Relaxed structures from a DFT study of Pt on Al's site in Al2O3 (R-3c)

They can include metastable forms and reference structures, such as a clean host or a free molecule. Learned potentials proposed many of the starting structures, and made any amorphous part.

A periodic cell (Al75O114Pt, charge +1), relaxed in HSE06:
190
Lattice="4.7529 10.9763 -4.3267 7.1293 -9.6043 -4.3267 -11.8822 -1.372 -4.3267" pbc="T T T"
O -0.729 -1.485 -11.9
O 1.647 0.113 -11.903
O -0.92 1.373 -11.9
Al -0.002 -0.002 -11.063
Al 0 -2.745 -10.577
Al -2.377 1.373 -10.576
Al 2.376 1.372 -10.586
O -1.646 -5.372 -9.732
O -3.83 -4.117 -9.735
O 0.921 -4.115 -9.733
O -1.649 -2.855 -9.736
O 3.104 -2.855 -9.735
O -4.027 -1.261 -9.737
O 0.725 -1.26 -9.74
O 5.48 -1.261 -9.735
O -1.457 0.001 -9.735
O 3.296 0.001 -9.738
O -4.026 1.26 -9.734
O 0.728 1.26 -9.738
O 5.48 1.258 -9.74
O -1.65 2.855 -9.735
O 3.103 2.855 -9.738
O -3.83 4.113 -9.733
O 0.922 4.118 -9.74
O -1.649 5.375 -9.733
Al -4.756 -5.484 -8.891
Al 0.002 -5.484 -8.889
Al -2.378 -1.375 -8.897
Al 2.374 -1.375 -8.913
Al 7.132 -1.372 -8.897
Al -4.748 2.746 -8.89
Al -0.003 2.747 -8.913
Al 4.756 2.745 -8.913
Al -2.375 6.855 -8.889
Al -4.754 -8.229 -8.403
Al -2.379 -4.116 -8.412
Al 2.374 -4.119 -8.414
Al -4.741 0.011 -8.411
Al -0.015 -0.003 -8.425
Al 4.762 -0.01 -8.425
Al 9.506 -0.001 -8.412
Al -2.378 4.119 -8.414
Al 2.38 4.13 -8.425
Al -4.756 8.23 -8.403
O -0.923 -9.606 -7.576
O -3.103 -8.344 -7.576
O -5.483 -6.748 -7.569
O -0.729 -6.75 -7.573
O -3.299 -5.487 -7.573
O 1.454 -5.488 -7.57
O -5.483 -4.228 -7.571
O -0.731 -4.23 -7.571
O 4.02 -4.224 -7.57
O -3.104 -2.633 -7.573
O 1.64 -2.635 -7.575
O 6.398 -2.63 -7.573
O -5.658 -1.374 -7.569
O -0.923 -1.372 -7.573
O 3.826 -1.37 -7.567
O 8.584 -1.371 -7.573
O -3.101 -0.111 -7.573
O 1.643 -0.119 -7.587
O 6.402 -0.113 -7.573
O -5.473 1.49 -7.568
O -0.724 1.487 -7.567
O 4.034 1.484 -7.587
O 8.781 1.483 -7.571
O -3.292 2.747 -7.57
O 6.214 2.738 -7.575
O 1.45 2.752 -7.587
O -5.478 4.005 -7.569
O -0.726 4.013 -7.575
O 4.025 3.999 -7.567
O 8.778 4.003 -7.57
O -7.857 5.598 -7.571
O -3.104 5.601 -7.57
O 1.649 5.601 -7.573
O -5.674 6.858 -7.569
O -0.923 6.864 -7.571
O -3.106 8.122 -7.573
Al 2.376 1.372 -6.86
Al -7.129 -6.861 -6.729
Al -2.378 -6.858 -6.736
Al 2.374 -6.86 -6.73
Al -4.746 -2.752 -6.727
Al -0.015 -2.75 -6.733
Al 4.754 -2.746 -6.731
Al 9.508 -2.734 -6.727
Al -7.107 1.407 -6.706
Al -2.38 1.371 -6.731
Al 7.14 1.363 -6.733
Al -4.753 5.489 -6.729
Al 0.001 5.503 -6.733
Al 4.753 5.491 -6.731
Al -2.375 9.604 -6.736
Al -2.386 -1.377 -6.256
Al 2.358 -1.417 -6.275
Al 7.137 -1.377 -6.256
Al -0.031 2.782 -6.276
Al 4.8 2.751 -6.276
Al 2.376 6.87 -6.256
Al 2.376 -9.603 -6.25
Al -4.755 -5.488 -6.25
Al 0 -5.488 -6.25
Al 4.741 -5.482 -6.247
Al -7.117 -1.381 -6.222
Al -9.506 2.76 -6.222
Al -4.742 2.751 -6.247
Al 7.129 6.847 -6.247
Al -2.378 6.86 -6.25
O 3.158 0.084 -5.454
O 0.869 1.338 -5.454
O 3.1 2.694 -5.454
O 3.102 -8.12 -5.406
O 0.92 -6.859 -5.409
O 5.667 -6.86 -5.407
O -1.648 -5.599 -5.408
O 3.1 -5.6 -5.406
O 7.851 -5.597 -5.401
O -8.776 -4.01 -5.407
O -4.026 -4.005 -5.409
O 0.726 -4.004 -5.407
O 5.477 -4.005 -5.406
O -6.207 -2.75 -5.406
O -1.456 -2.743 -5.41
O 3.295 -2.747 -5.407
O -8.779 -1.484 -5.418
O -4.028 -1.485 -5.408
O 0.727 -1.482 -5.409
O 5.492 -1.495 -5.41
O -6.397 0.115 -5.401
O -1.665 0.107 -5.41
O -8.585 1.372 -5.418
O -3.831 1.375 -5.406
O 5.672 1.371 -5.409
O -6.398 2.638 -5.407
O -1.651 2.636 -5.407
O -4.025 4.231 -5.406
O 0.728 4.227 -5.409
O 5.483 4.228 -5.407
O -1.455 5.488 -5.408
O 3.301 5.504 -5.41
O 0.728 6.748 -5.41
O 5.482 6.746 -5.406
O 3.103 8.346 -5.408
O 0.92 9.605 -5.409
Al 4.747 -8.232 -4.562
Al -2.379 -4.114 -4.57
Al 2.374 -4.121 -4.563
Al -9.506 0 -4.573
Al -4.749 0 -4.564
Al -0.062 -0.047 -4.554
Al 4.823 -0.029 -4.554
Al -2.381 4.12 -4.563
Al 2.365 4.192 -4.554
Al 4.75 8.228 -4.564
Pt 2.376 1.372 -4.171
Al 2.379 -6.861 -4.088
Al 0.002 -2.76 -4.084
Al 4.751 -2.755 -4.085
Al -4.753 -2.743 -4.085
Al -7.127 1.371 -4.076
Al -2.386 1.379 -4.085
Al -0.016 5.494 -4.084
Al 4.762 5.493 -4.085
O 4.029 -1.252 -3.251
O -0.723 1.252 -3.251
O 3.822 4.116 -3.251
O 1.647 -5.383 -3.243
O -0.923 -4.119 -3.246
O 3.83 -4.119 -3.243
O -3.106 -2.856 -3.246
O 1.649 -2.866 -3.241
O -5.48 -1.26 -3.246
O -0.738 -1.274 -3.242
O 1.419 -0.078 -3.225
O -3.297 0.002 -3.244
O -5.48 1.262 -3.242
O 4.11 1.269 -3.225
O -3.106 2.858 -3.243
O 1.598 2.926 -3.225
O -0.932 4.12 -3.241
O 1.641 5.391 -3.242
Al -2.388 -1.374 -2.401
Al 2.395 -1.409 -2.379
Al -0.043 2.746 -2.379
Al -0.015 -0.007 -1.895
O 0.921 -1.378 -1.075
O -1.655 -0.11 -1.079
O 0.727 1.484 -1.092

A periodic cell (Al75O114Pt, net moment 1 μB), relaxed in HSE06:
190
Lattice="4.7529 10.9763 -4.3267 7.1293 -9.6043 -4.3267 -11.8822 -1.372 -4.3267" pbc="T T T"
O -0.735 -1.489 -11.882
O 1.645 0.113 -11.897
O -0.921 1.372 -11.898
Al -0.003 -0.002 -11.055
Al 0.004 -2.744 -10.568
Al -2.375 1.373 -10.575
Al 2.374 1.371 -10.588
O 3.102 2.857 -9.751
O -1.646 -5.374 -9.734
O -3.83 -4.114 -9.732
O 0.922 -4.117 -9.728
O -1.647 -2.856 -9.732
O 3.105 -2.855 -9.731
O -4.022 -1.26 -9.736
O 0.728 -1.258 -9.73
O 5.479 -1.261 -9.736
O -1.455 0.002 -9.732
O 3.298 0 -9.742
O -4.02 1.261 -9.732
O 0.727 1.26 -9.74
O 5.482 1.26 -9.747
O -1.647 2.857 -9.736
O -3.827 4.113 -9.732
O 0.92 4.12 -9.745
O -1.65 5.377 -9.732
Al -4.757 -5.483 -8.889
Al 0.002 -5.487 -8.89
Al -2.374 -1.372 -8.892
Al 2.379 -1.368 -8.9
Al 7.128 -1.375 -8.893
Al -4.746 2.745 -8.891
Al 0.002 2.747 -8.907
Al 4.755 2.749 -8.921
Al -2.38 6.857 -8.889
Al -4.753 -8.228 -8.408
Al -2.376 -4.116 -8.413
Al 2.374 -4.114 -8.411
Al -4.743 0.007 -8.41
Al 0 0.003 -8.411
Al 4.759 -0.002 -8.423
Al 9.506 -0.002 -8.408
Al -2.376 4.118 -8.413
Al 2.384 4.125 -8.426
Al -4.768 8.225 -8.401
O -0.925 -9.608 -7.579
O -3.104 -8.344 -7.579
O -5.484 -6.748 -7.567
O -0.728 -6.749 -7.577
O -3.299 -5.484 -7.573
O 1.456 -5.486 -7.573
O -5.483 -4.228 -7.569
O -0.727 -4.229 -7.574
O 4.02 -4.224 -7.568
O -3.1 -2.633 -7.571
O 1.644 -2.629 -7.571
O 6.4 -2.632 -7.571
O -5.647 -1.383 -7.572
O -0.92 -1.37 -7.571
O 3.832 -1.372 -7.575
O 8.582 -1.368 -7.568
O -3.101 -0.111 -7.57
O 1.656 -0.102 -7.575
O 6.402 -0.113 -7.572
O -5.464 1.492 -7.566
O -0.731 1.488 -7.573
O 4.041 1.489 -7.607
O 8.78 1.483 -7.568
O -3.29 2.747 -7.569
O 6.224 2.74 -7.581
O 1.439 2.751 -7.607
O -5.477 4.004 -7.569
O -0.73 4.013 -7.573
O 4.059 4.032 -7.633
O 8.78 4.004 -7.57
O -7.853 5.595 -7.565
O -3.106 5.599 -7.568
O 1.649 5.596 -7.574
O -5.674 6.853 -7.552
O -0.927 6.86 -7.57
O -3.11 8.119 -7.573
Al 2.397 1.411 -6.791
Al -7.129 -6.861 -6.729
Al -2.379 -6.858 -6.738
Al 2.376 -6.858 -6.732
Al -4.744 -2.75 -6.728
Al -0.008 -2.747 -6.727
Al 4.753 -2.742 -6.729
Al 9.509 -2.735 -6.73
Al -7.105 1.404 -6.709
Al -2.376 1.37 -6.726
Al 7.137 1.366 -6.729
Al -4.753 5.486 -6.724
Al 0 5.496 -6.729
Al 4.754 5.495 -6.741
Al -2.378 9.603 -6.736
Al 2.374 -9.601 -6.251
Al -4.756 -5.488 -6.25
Al -0.001 -5.488 -6.251
Al 2.364 -1.39 -6.265
Al 7.135 -1.375 -6.252
Al -0.022 2.768 -6.269
Al 4.798 2.768 -6.294
Al 2.375 6.865 -6.252
Al 4.746 -5.482 -6.247
Al -7.122 -1.376 -6.226
Al -2.379 -1.374 -6.248
Al -4.74 2.748 -6.248
Al -9.514 2.761 -6.239
Al 7.127 6.844 -6.248
Al -2.379 6.859 -6.247
O 3.124 2.799 -5.614
O 3.173 0.084 -5.459
O 3.107 -8.12 -5.407
O 0.93 -6.861 -5.424
O 5.666 -6.859 -5.404
O -1.654 -5.596 -5.421
O 3.104 -5.598 -5.407
O 7.847 -5.592 -5.39
O -8.78 -4.016 -5.405
O -4.029 -4.006 -5.409
O 0.725 -4.008 -5.408
O 5.476 -4.002 -5.405
O -1.461 -2.751 -5.417
O -6.21 -2.749 -5.404
O 3.293 -2.744 -5.407
O -8.788 -1.49 -5.415
O -4.025 -1.487 -5.405
O 0.721 -1.49 -5.411
O 5.492 -1.491 -5.407
O -6.39 0.113 -5.388
O -1.659 0.108 -5.405
O -8.583 1.375 -5.417
O -3.83 1.374 -5.405
O 0.861 1.352 -5.449
O 5.678 1.38 -5.412
O -6.396 2.638 -5.409
O -1.654 2.637 -5.408
O -4.024 4.231 -5.405
O 0.722 4.23 -5.41
O 5.498 4.237 -5.418
O -1.458 5.489 -5.405
O 3.307 5.513 -5.413
O 0.724 6.748 -5.41
O 5.483 6.745 -5.404
O 3.092 8.339 -5.395
O 0.913 9.604 -5.407
Al 4.75 -8.234 -4.562
Al -2.381 -4.116 -4.57
Al 2.372 -4.119 -4.562
Al -9.51 -0.002 -4.58
Al -4.748 -0.001 -4.561
Al 4.804 -0.012 -4.554
Al -2.378 4.119 -4.562
Al 2.385 4.147 -4.588
Al -0.033 -0.037 -4.532
Al 4.742 8.215 -4.549
Al 2.383 -6.861 -4.092
Al -0.007 -2.751 -4.079
Al -4.759 -2.747 -4.086
Al 4.748 -2.746 -4.083
Al -7.128 1.367 -4.081
Al -2.38 1.373 -4.084
Pt 2.387 1.378 -4.115
Al -0.002 5.487 -4.081
Al 4.761 5.487 -4.093
O 3.832 4.111 -3.261
O 1.655 -5.386 -3.246
O -0.928 -4.118 -3.249
O 3.834 -4.119 -3.242
O -3.121 -2.868 -3.242
O 1.644 -2.891 -3.237
O -5.482 -1.264 -3.244
O -0.802 -1.303 -3.249
O 4.023 -1.255 -3.245
O 1.31 -0.21 -3.177
O -3.307 0.002 -3.24
O -5.481 1.263 -3.242
O -0.736 1.251 -3.242
O 4.154 1.264 -3.198
O -3.107 2.858 -3.244
O 1.593 2.965 -3.201
O -0.933 4.121 -3.238
O 1.652 5.404 -3.25
Al -2.406 -1.384 -2.399
Al 2.374 -1.416 -2.381
Al -0.034 2.737 -2.383
Al -0.016 -0.042 -1.892
O -1.66 -0.118 -1.071
O 0.721 1.477 -1.088
O 0.907 -1.403 -1.028

A periodic cell (Al75O114Pt, charge -1, net moment 2 μB), relaxed in HSE06:
190
Lattice="4.7529 10.9763 -4.3267 7.1293 -9.6043 -4.3267 -11.8822 -1.372 -4.3267" pbc="T T T"
O -0.736 -1.485 -11.888
O 1.646 0.114 -11.904
O -0.921 1.376 -11.902
Al -0.002 0 -11.059
Al 0.006 -2.744 -10.572
Al -2.375 1.373 -10.575
Al 2.376 1.372 -10.592
O 3.299 0 -9.752
O 0.726 1.259 -9.752
O 3.103 2.858 -9.752
O -1.647 -5.366 -9.726
O -3.831 -4.103 -9.72
O 0.92 -4.12 -9.73
O -1.644 -2.851 -9.732
O 3.098 -2.859 -9.744
O -4.015 -1.258 -9.741
O 0.728 -1.262 -9.743
O 5.481 -1.258 -9.742
O -1.455 -0.002 -9.742
O -4.017 1.263 -9.732
O 5.481 1.262 -9.743
O -1.65 2.862 -9.743
O -3.831 4.114 -9.733
O 0.919 4.116 -9.742
O -1.652 5.379 -9.73
Al -4.761 -5.473 -8.878
Al 0.002 -5.49 -8.888
Al -2.373 -1.369 -8.89
Al 2.378 -1.368 -8.906
Al 7.124 -1.37 -8.89
Al -4.749 2.741 -8.889
Al 0.002 2.74 -8.906
Al 4.748 2.744 -8.906
Al -2.38 6.859 -8.888
Al -4.75 -8.22 -8.409
Al -2.372 -4.117 -8.41
Al 2.373 -4.116 -8.414
Al -4.754 -0.008 -8.404
Al 0.004 0.005 -8.414
Al 4.746 0.001 -8.414
Al 9.504 0.005 -8.41
Al -2.375 4.118 -8.414
Al 2.378 4.11 -8.414
Al -4.766 8.229 -8.409
O -0.923 -9.608 -7.578
O -3.101 -8.343 -7.578
O -0.725 -6.751 -7.575
O -5.488 -6.748 -7.557
O -3.296 -5.481 -7.561
O 1.456 -5.489 -7.571
O -5.483 -4.236 -7.564
O -0.724 -4.23 -7.571
O 4.013 -4.225 -7.57
O -3.085 -2.638 -7.565
O 1.641 -2.641 -7.577
O 6.402 -2.628 -7.572
O -5.602 -1.421 -7.578
O -0.917 -1.369 -7.572
O 3.839 -1.406 -7.619
O 8.579 -1.352 -7.566
O -3.101 -0.115 -7.571
O 1.656 -0.122 -7.604
O 6.396 -0.109 -7.573
O -5.449 1.499 -7.562
O -0.762 1.494 -7.619
O 4.03 1.496 -7.604
O 8.778 1.489 -7.571
O 1.442 2.743 -7.604
O 6.219 2.742 -7.577
O -3.29 2.753 -7.57
O -5.48 4.007 -7.57
O -0.732 4.015 -7.577
O 4.05 4.028 -7.619
O 8.777 4.006 -7.571
O -7.85 5.603 -7.564
O -3.106 5.599 -7.572
O 1.649 5.595 -7.573
O -5.672 6.854 -7.557
O -0.926 6.858 -7.571
O -3.108 8.119 -7.575
O -7.59 -0.132 -7.501
Al -7.132 -6.86 -6.728
Al -2.377 -6.859 -6.732
Al 2.377 -6.859 -6.728
Al -4.729 -2.761 -6.728
Al -0.004 -2.746 -6.724
Al 4.754 -2.742 -6.734
Al 9.508 -2.715 -6.728
Al -7.102 1.398 -6.714
Al -2.376 1.369 -6.733
Al 2.376 1.372 -6.706
Al 7.132 1.37 -6.725
Al -4.753 5.486 -6.728
Al -0.001 5.492 -6.725
Al 4.749 5.489 -6.734
Al -2.376 9.604 -6.733
Al 2.375 -1.396 -6.279
Al -0.021 2.757 -6.279
Al 4.773 2.755 -6.279
Al 2.372 -9.599 -6.245
Al -4.757 -5.494 -6.245
Al 0 -5.49 -6.248
Al 4.743 -5.477 -6.249
Al -7.088 -1.368 -6.234
Al -2.374 -1.373 -6.245
Al 7.129 -1.369 -6.245
Al -4.739 2.747 -6.249
Al -9.531 2.778 -6.234
Al 7.124 6.846 -6.249
Al -2.379 6.861 -6.248
Al 2.373 6.859 -6.245
O 3.209 0.032 -5.558
O 0.798 1.32 -5.558
O 3.12 2.764 -5.558
O 3.107 -8.12 -5.404
O 0.926 -6.863 -5.417
O 5.663 -6.854 -5.405
O -1.652 -5.599 -5.415
O 3.101 -5.6 -5.406
O 7.839 -5.573 -5.354
O -8.779 -4.017 -5.405
O -4.025 -4.011 -5.405
O 0.725 -4.013 -5.406
O 5.476 -4.002 -5.403
O -6.202 -2.752 -5.399
O -1.459 -2.755 -5.414
O 3.294 -2.758 -5.415
O -8.776 -1.491 -5.418
O -4.015 -1.492 -5.394
O 0.724 -1.5 -5.415
O 5.491 -1.495 -5.407
O -6.37 0.114 -5.354
O -1.664 0.108 -5.407
O -8.581 1.378 -5.418
O -3.828 1.374 -5.403
O 5.689 1.378 -5.415
O -6.392 2.638 -5.405
O -1.66 2.642 -5.415
O -4.025 4.23 -5.406
O 0.714 4.238 -5.415
O 5.494 4.232 -5.415
O -1.462 5.495 -5.406
O 3.301 5.503 -5.407
O 5.48 6.744 -5.403
O 0.719 6.757 -5.415
O 3.091 8.339 -5.394
O 0.914 9.607 -5.406
Al 4.753 -8.229 -4.562
Al -2.376 -4.121 -4.563
Al 2.371 -4.119 -4.562
Al -9.506 0 -4.594
Al -4.736 -0.001 -4.551
Al -0.002 -0.006 -4.567
Al 4.758 0.002 -4.566
Al -2.377 4.122 -4.563
Al 2.371 4.12 -4.567
Al 4.743 8.218 -4.551
Al 2.377 -6.863 -4.088
Al -4.757 -2.748 -4.083
Al -0.007 -2.739 -4.077
Al 4.749 -2.741 -4.09
Al -7.121 1.363 -4.082
Al -2.372 1.373 -4.09
Al 0.007 5.491 -4.077
Al 4.751 5.483 -4.09
Pt 2.376 1.372 -3.998
O -0.806 -1.299 -3.251
O 1.654 5.463 -3.251
O 1.652 -5.388 -3.243
O -0.926 -4.117 -3.245
O 3.833 -4.119 -3.243
O -3.12 -2.87 -3.239
O 1.645 -2.891 -3.236
O -5.476 -1.266 -3.235
O 4.026 -1.264 -3.247
O 1.303 -0.222 -3.175
O -3.305 0.005 -3.237
O -5.477 1.266 -3.23
O -0.733 1.261 -3.247
O -3.108 2.855 -3.244
O 1.531 3.098 -3.175
O -0.951 4.136 -3.236
O 3.834 4.12 -3.247
Al -2.404 -1.384 -2.401
Al 2.384 -1.409 -2.387
Al -0.036 2.755 -2.387
Al -0.018 -0.039 -1.907
O -1.659 -0.114 -1.072
O 0.72 1.485 -1.091
O 0.906 -1.401 -1.028

A periodic cell (Al75O114Pt, charge +1), relaxed in DD-r2SCAN (32.2% exact exchange):
190
Lattice="4.7188 10.8976 -4.2966 7.0782 -9.5354 -4.2966 -11.797 -1.3622 -4.2966" pbc="T T T"
O -0.724 -1.474 -11.816
O 1.635 0.112 -11.82
O -0.913 1.362 -11.817
Al -0.002 -0.002 -10.985
Al 0 -2.726 -10.503
Al -2.36 1.363 -10.503
Al 2.359 1.362 -10.513
O -1.633 -5.335 -9.664
O -3.803 -4.087 -9.667
O 0.914 -4.086 -9.665
O -1.636 -2.834 -9.668
O 3.083 -2.835 -9.667
O -3.998 -1.253 -9.669
O 0.72 -1.252 -9.672
O 5.441 -1.253 -9.667
O -1.447 0.001 -9.667
O 3.272 0.001 -9.669
O 5.442 1.25 -9.672
O -3.997 1.251 -9.666
O 0.724 1.252 -9.669
O -1.637 2.834 -9.667
O 3.081 2.833 -9.669
O -3.804 4.084 -9.665
O 0.915 4.088 -9.672
O -1.637 5.337 -9.665
Al -4.722 -5.445 -8.828
Al 0.002 -5.445 -8.826
Al -2.361 -1.365 -8.834
Al 2.358 -1.366 -8.85
Al 7.081 -1.362 -8.834
Al -4.714 2.726 -8.827
Al -0.003 2.727 -8.85
Al 4.722 2.725 -8.85
Al -2.358 6.806 -8.826
Al -2.361 -4.087 -8.354
Al 2.357 -4.089 -8.356
Al -4.707 0.01 -8.352
Al -0.014 -0.004 -8.367
Al 4.728 -0.01 -8.367
Al 9.438 -0.001 -8.354
Al -2.361 4.089 -8.356
Al 2.363 4.1 -8.367
Al -4.72 -8.17 -8.345
Al -4.722 8.171 -8.345
O -0.915 -9.537 -7.523
O -3.081 -8.284 -7.523
O -5.444 -6.7 -7.516
O -0.724 -6.702 -7.52
O -3.275 -5.448 -7.52
O 1.444 -5.449 -7.517
O -5.444 -4.197 -7.518
O -0.726 -4.199 -7.518
O 3.991 -4.193 -7.517
O -3.082 -2.615 -7.52
O 1.628 -2.616 -7.521
O 6.352 -2.612 -7.52
O -5.616 -1.365 -7.516
O -0.916 -1.362 -7.52
O 3.799 -1.36 -7.515
O 8.523 -1.361 -7.52
O -3.079 -0.11 -7.52
O 1.631 -0.118 -7.533
O 6.355 -0.112 -7.52
O -5.433 1.478 -7.515
O -0.719 1.476 -7.515
O 4.004 1.472 -7.533
O 8.718 1.471 -7.518
O -3.268 2.726 -7.517
O 1.441 2.732 -7.533
O 6.17 2.718 -7.521
O -5.439 3.976 -7.516
O -0.721 3.984 -7.521
O 3.996 3.97 -7.515
O 8.714 3.975 -7.517
O -7.8 5.557 -7.518
O -3.082 5.56 -7.517
O 1.637 5.56 -7.52
O -5.633 6.809 -7.516
O -0.915 6.814 -7.518
O -3.084 8.064 -7.52
Al 2.359 1.362 -6.812
Al -7.078 -6.813 -6.681
Al -2.361 -6.809 -6.688
Al 2.358 -6.811 -6.681
Al -4.712 -2.733 -6.679
Al -0.014 -2.73 -6.685
Al 4.721 -2.726 -6.683
Al 9.44 -2.714 -6.679
Al -7.056 1.397 -6.658
Al -2.363 1.361 -6.683
Al 7.089 1.353 -6.685
Al -4.718 5.45 -6.681
Al 0.001 5.463 -6.685
Al 4.719 5.452 -6.683
Al -2.358 9.535 -6.688
Al 2.36 -9.534 -6.207
Al -4.721 -5.449 -6.207
Al 0 -5.449 -6.207
Al 4.707 -5.443 -6.204
Al -7.065 -1.37 -6.179
Al -2.369 -1.367 -6.213
Al 2.342 -1.406 -6.232
Al 7.086 -1.367 -6.213
Al -9.438 2.74 -6.179
Al -4.708 2.731 -6.204
Al 4.764 2.732 -6.232
Al -0.03 2.76 -6.232
Al -2.36 6.81 -6.207
Al 2.359 6.821 -6.213
Al 7.078 6.798 -6.204
O 3.08 -8.063 -5.368
O 0.913 -6.81 -5.371
O 5.625 -6.811 -5.369
O -1.636 -5.559 -5.37
O 3.078 -5.56 -5.368
O 7.795 -5.556 -5.363
O -8.712 -3.982 -5.369
O -3.996 -3.977 -5.371
O 0.722 -3.976 -5.37
O 5.438 -3.977 -5.368
O -6.163 -2.73 -5.368
O -1.446 -2.723 -5.372
O 3.271 -2.727 -5.369
O -8.715 -1.473 -5.38
O -3.998 -1.474 -5.37
O 0.723 -1.471 -5.371
O 5.453 -1.484 -5.373
O -6.35 0.114 -5.363
O -1.653 0.105 -5.373
O 3.135 0.082 -5.414
O 0.862 1.33 -5.414
O -8.524 1.362 -5.38
O -3.805 1.365 -5.368
O 5.63 1.361 -5.371
O -6.352 2.619 -5.369
O -1.639 2.617 -5.369
O 3.079 2.674 -5.414
O -3.995 4.2 -5.368
O 0.724 4.195 -5.371
O 5.444 4.196 -5.369
O -1.445 5.449 -5.37
O 3.277 5.465 -5.373
O 0.723 6.7 -5.372
O 5.443 6.698 -5.368
O 3.081 8.285 -5.37
O 0.912 9.535 -5.371
Al 4.713 -8.173 -4.529
Al -2.362 -4.084 -4.537
Al 2.357 -4.092 -4.53
Al -9.438 0 -4.539
Al -4.715 0 -4.531
Al -0.062 -0.047 -4.522
Al 4.79 -0.03 -4.522
Al -2.364 4.09 -4.53
Al 2.349 4.163 -4.522
Al 4.716 8.169 -4.531
Al 2.362 -6.812 -4.06
Al -4.719 -2.723 -4.058
Al 0.002 -2.741 -4.056
Al 4.717 -2.736 -4.057
Al -2.369 1.369 -4.057
Pt 2.359 1.362 -4.14
Al -0.016 5.454 -4.056
Al 4.729 5.453 -4.057
Al -7.075 1.36 -4.048
O 1.635 -5.345 -3.22
O -0.915 -4.09 -3.224
O 3.803 -4.089 -3.22
O -3.084 -2.836 -3.223
O 1.637 -2.846 -3.218
O -5.441 -1.252 -3.223
O -0.734 -1.265 -3.22
O 3.999 -1.243 -3.229
O 1.41 -0.078 -3.201
O -3.273 0.002 -3.221
O -0.717 1.244 -3.229
O -5.441 1.253 -3.219
O 4.08 1.261 -3.201
O -3.084 2.837 -3.22
O 1.586 2.904 -3.201
O -0.924 4.091 -3.218
O 3.795 4.085 -3.229
O 1.63 5.354 -3.22
Al -2.371 -1.365 -2.383
Al 2.377 -1.4 -2.361
Al -0.042 2.727 -2.361
Al -0.014 -0.008 -1.883
O 0.913 -1.369 -1.066
O -1.643 -0.109 -1.071
O 0.722 1.472 -1.084
